Computed values

F4̄3m CdSe(110)/F4̄3m AlAs(100)
functional: r²SCAN+rVV10
ideal work of separation: 0.96 J/m^2
closest atomic contact across the interface: 2.44 Å
interface dipole barrier: -0.83 eV

a-In₀.₈Y₀.₂O₁.₅/GaN stack
functional: dielectric-dependent PBE0
remark: a learned potential made the glass
theoretical electronic band gap of the insulating layer: 3.083 eV